First-principles data

compound	symmetry	case	functional	calculated band gap Eg [eV]
tetragonal WHf2Si2 (1 0 0)	P4/mbm, tetragonal	6.6 Å film	r2SCAN	0.00
orthorhombic Zr6N2O	Pnnm, orthorhombic	-	LDA	0.00
orthorhombic ZnCd2SeTe2	Cmc2_1, orthorhombic	-	sX-LDA	1.40
AgMgSr6	-	film, in (100) orientation,, about 9 Å thick ({110} on the underlying tetragonal axes), with Zn for the outermost Mg	HSE06	0.00